Simulation summary

formula; space group; case; theory; remark; result
ZrO2; Pca21; interstitial Si, in the growth that favours it most, with chemical potentials relative to the elements of -0.07 eV for Si; r2SCAN with HSE06 band edges; "a lower state may be missing; an unsure finite-size correction; not checked against measurements"; "formation energy at the VBM for charge state +4 -10.28 eV; defect formation energy at mid-gap 0.72 eV"
bare (010) surface of NiSi (space group Pnma, b < a and b < c); -; N atom (bonded to H and 2 C, and to Si of the surface) of intact adsorbed HNEtMe, at a coverage of 0.89/nm²; RPBE ΔSCF on r2SCAN+rVV10 geometries; "not checked against measurements; the thin slab distorts; the surface is metastable, as it has a lower form"; core-level N 1s binding-energy shift (relative to N bonded to H and 2 C in gaseous HNEtMe, after adding the adsorbate-free surface's work function) 0.82 eV
clean SrO-terminated (001) surface of tetragonal SrTiO3; -; "etch step *OH + *OH → *O + H2O(g) (H2O forming from OH and a neighbouring OH; once the site has reacted with 2 HBr), 1.21 nm² slab cell"; r2SCAN+rVV10; the saddle covers only a later part of the step; "Bader charge on the reacting Ti atom in the transition state 2.27 e; Bader charge on the reacting H atom in the transition state 0.62 e"
H/Cu(111) at a coverage of 4.6 atoms/nm²; -; recoil ejection of H from the surface, momentum imparted along the outward normal to the topmost atom, H, held to the surface by 3 H-Cu bonds, 0.66 nm² surface cell at 0 K; r2SCAN molecular dynamics; "this method missed its lab check on differences between elements' cohesive energies; from the kinematics of one elastic head-on hit from behind, so not a sputtering threshold"; "minimum He projectile energy E_min for the threshold recoil 4.22 eV; minimum Ne projectile energy E_min for the threshold recoil 15.0 eV; minimum Ar projectile energy E_min for the threshold recoil 28.3 eV; minimum Kr projectile energy E_min for the threshold recoil 57.8 eV; minimum Xe projectile energy E_min for the threshold recoil 89.8 eV; threshold electron energy for knock-on ejection 1.25 keV"
gas-phase reaction Ru(chd)(CO)3 → Ru(chd)(CO)2 + CO; -; chd: 1,3-cyclohexadiene; a collision-limit estimate on ωB97M-V//PBE0-D3(BJ) with Lindemann falloff; not checked against measurements; log10(k_max / s⁻¹) at 300 °C in 100 Pa N2, with k_max an upper bound on the rate constant 4.0
clean Mo(110) surface; -; "Mo(CO)6 adsorbed on a full inhibitor layer of isopropanol (bound by iPrOH → C3H7O* + ½ H2; 3.9 per nm²), less one molecule per cell,, in-plane cell area 1.54 nm²"; optB88-vdW//r2SCAN+rVV10; not checked against measurements; adsorption energy for molecular (undissociated) adsorption, negative if favourable -0.63 eV
gas-phase dissociative ionization e⁻ + SiH2(py) → SiH(py)⁺ + H + 2 e⁻; -; py: pyridine; PBE0-D3(BJ)//ωB97X-D3(BJ); not checked against measurements; Eth (thermochemical, 0 K) 8.98 eV
Mo(CO)6 adsorbed on bare Cu2O(111); -; coverage 0.81 per nm², intact; r2SCAN+rVV10; "partly dissociated, with a bond stretched by over 18%; a bond of the surface opens"; "adsorbate charge state from Bader charge analysis (net charge, electron gain negative) 0.10 e; ΔE_vac on adsorption 0.07 eV"
gaseous Ti(C15H27NSi)(C4H6) (C15H27NSi has SMILES Cc1c(C)c(C)[c-]([Si](C)(C)[N-]C(C)(C)C)c1C, C4H6 has SMILES C=CC=C); -; from the crystal with space group P212121, 4 formula units per primitive cell, an ordered model of a disordered crystal; rev-vdW-DF2; -; "net dipole moment 1.49 D; mean r(Ti–N) 1.995 Å; mean r(Ti–C) 2.313 Å"
monoclinic ordered Sc0.125Al0.875N; Cm, no. 8; Mo_Sc center, alloy with an ordered atomic arrangement; DD-RSH-CAM; less sure for a partly filled d or f shell; "(0/-1) CTL above the VBM 4.96 eV; (0/-1) CTL below the CBM 1.06 eV"
amorphous In-Ga-Zn oxide (In:Ga:Zn = 2:1:1); -; "O atom (neighbours Ga at 1.84 Å (which has 4 O), Zn at 2.01 Å (4 O), In at 2.10 Å (5 O); 2.46 Å from the defect) at an O vacancy (charge +2; the missing O was bonded to 2 In and 1 Zn; nearest metals In at 2.2 Å, Zn at 2.4 Å, In at 2.4 Å, In at 3.1 Å and Zn at 3.2 Å)"; LAK ΔSCF on r2SCAN geometries; "not checked against measurements; a learned potential made the glass; without the cell's charged background, about 0.2 eV higher per unit of positive charge"; O 1s chemical shift in binding energy, referenced to the average of all O sites in the defect-free film 0.25 eV
interstitial H in amorphous Ga-Zn oxide (Ga:Zn = 1:2); -; 156-atom sample no. 7; DD-PBE0 + transition-state theory with r2SCAN prefactors; "a learned potential made the glass; the activation energy is too high, to judge by measurements"; "diffusion activation energy of the defect (charge state +1, 100–400 °C) 1.45 eV; log10 of the pre-exponential factor of the diffusion coefficient in cm²/s, q = +1, from 100 to 400 °C -1.2"
gaseous cyclo[C(CH3)(SiH3)CHCHCHCH]; -; 10 Pa diluted in 100 Pa N2; unimolecular rate theory on ωB97M(2)//PBE0-D3(BJ); "the same calculation in ωB97M-V missed its lab check on main-group rates; faster routes may be missing"; "log10 of the upper-bound overall first-order rate of one-step unimolecular decomposition in s⁻¹ at 100 °C -20.3; log10 of the upper-bound overall first-order rate of one-step unimolecular decomposition in s⁻¹ at 200 °C -12.0; log10 of the upper-bound overall first-order rate of one-step unimolecular decomposition in s⁻¹ at 300 °C -6.6; log10 of the upper-bound overall first-order rate of one-step unimolecular decomposition in s⁻¹ at 400 °C -2.8; conservative (lower-bound) decomposition temperature, total one-step unimolecular rate of 0.01 s⁻¹ 425 °C"
monoclinic ZrO2, space group P21/c, doped with strontium (6.25% of cation sites) and containing 3.12% compensating oxygen vacancies; -; Zr30Sr2O62 SQS supercell, one configuration, matched to the polar phase's (001) plane at -2% biaxial strain, own lowest-energy orientation; DFT (LDA); not checked against measurements; "smallest of the three pseudocubic lattice parameters 4.921 Å; middle pseudocubic lattice parameter 5.129 Å; longest pseudocubic lattice parameter 5.361 Å"
diamond-cubic Ge; Fd-3m; B on Ge's site next to interstitial H, at the measured lattice, charge 0, C3v symmetry, local vibrational mode: the 2nd highest of 4, 2-fold degenerate; DFT (r2SCAN); -; "ν_harm 578 cm^-1; ω_harm (64-site cell, 1 k-point) 601 cm^-1; ω_harm (defect H → D) 573 cm^-1; ω_harm (defect B: ¹¹B → ¹⁰B) 603 cm^-1"
gaseous MoCl4(OtBu)⁻; -; anion of: (tert-butoxo)tetrachloromolybdenum; ωB97M-V//ωB97X-D3(BJ); -; GS spin multiplicity 3
cubic lithium aluminide; Fd-3m, no. 227; site-exchange disorder, LRO parameter 0.00, ordered = 1, random = 0; DFT-PBEsol; a cell changed shape, which a film might not allow; "root mean square deviation (RMSD) of atomic positions from the lattice sites 0.42 Å; largest principal strain against the perfect crystal at equal volume (in any cell, uncertain by up to 2 points) 12.9 %"
fcc elemental lithium; -; r2SCAN-optimized geometry; r2SCAN + Boltzmann transport with a constant mean free path; not checked against measurements; "transverse orbital magnetoresistance Δρ/ρ at Bλ = 100 T nm (averaged over three axes) 0.023 %; transverse orbital magnetoresistance Δρ/ρ at Bλ = 1000 T nm (averaged over three axes) 0.72 %; ordinary (orbital) longitudinal magnetoresistance averaged over three axes at a field–mean-free-path product of 100 T nm 0.032 %; ordinary (orbital) longitudinal magnetoresistance averaged over three axes at a field–mean-free-path product of 1000 T nm 0.89 %"
α-quartz SiO2(0001) with 9.7 geminal silanols per nm², after adsorbing 4.2 HF per nm²; -; 1.44 nm² cell; rev-vdW-DF2//r2SCAN+rVV10; a rebuilt layer, which a real surface needn't reach; shift of the vacuum level from the unmodified surface, relative to the potential deep in the slab -0.49 eV
N2O on clean Co(0001); -; coverage 1.19 per nm², reacted: split into N2 (on Co) and O (on Co), 1 N-O bond opened; rev-vdW-DF2; "the same calculation in r2SCAN+rVV10 missed its lab check; other products may be lower"; adsorption energy of the reacted state relative to the gas-phase molecule (negative if exothermic) -3.58 eV
O vacancy near the interface of monoclinic-phase HfO2(001) on an amorphous SiO2 layer; -; m-HfO2, 5.9 Å from interface 1, 3×Hf coordination; hybrid DFT (HSE06); one site in one model; "net spin magnetic moment in charge state +1 1 Bohr magnetons; nearest Hf–Hf spacing across the vacancy for q = +1 3.41 Å; Hirshfeld spin on the main spin-bearing atom, Hf, q = +1 0.30 Bohr magnetons"
SiC(ads) → C(ads) + Si(ads) on NiAl(110) with Al/Ni termination; -; -; harmonic transition-state theory on rev-vdW-DF2; this method missed its lab check on barriers; "log10 kf(200 °C) in s⁻¹ 4.4; log10 kf(300 °C) in s⁻¹ 5.8; log10 kf(400 °C) in s⁻¹ 6.8; log10 of the backward rate constant in site⁻¹ s⁻¹ at 300 °C and unit coverages 5.8"
clean Ru(0001) surface; -; "reaction C5H7O2* + H2O → Hacac + OH* at a full inhibitor layer of acetylacetone (enol) (bound by Hacac → C5H7O2* + ½ H2; 2.5 per nm²), A = 1.57 nm², P = 10 Pa"; transition-state theory on r2SCAN+rVV10; this method missed its lab check on layers' densities and losses; "Ea for desorption of the gaseous product (Arrhenius, 250 °C) 1.41 eV; log10 of the prefactor of desorption of the gaseous product in s⁻¹ at 250 °C 19.8; log10 of the first-order rate constant for desorption of the gaseous product in s⁻¹ at 250 °C 6.2"
amorphous HfO2 with 6.7 OH per 100 Å² of surface; -; "reaction O-H* + Hf(MeCp)2Me2 → O-Hf(MeCp)Me2* + MeCpH (Hf(MeCp)2Me2 = dimethylbis(methylcyclopentadienyl)hafnium) at a full inhibitor layer of butanethiol (bound by BuSH + OH* → C4H9S* + H2O; 3.3 per nm²), less one molecule per cell,, in-plane cell area 1.19 nm²"; optB88-vdW//r2SCAN+rVV10; "not checked against measurements; an unconfirmed saddle; one patch of a glass that a learned potential made"; "apparent activation energy relative to the separated reactants 0.13 eV; ETS − EIS, with the adsorbed state as initial state (IS) 1.29 eV; inhibitor-induced shift in transition-state energy (inhibited minus uninhibited surface, each at its best site) 0.34 eV"